{"compound": "BiAlPt2ZrHf", "space_group": "I-4, no. 82", "system": "+2% uniaxial strain along [001]", "method": "DFT (PBEsol)", "mean electron mass [m_e]": 0.67}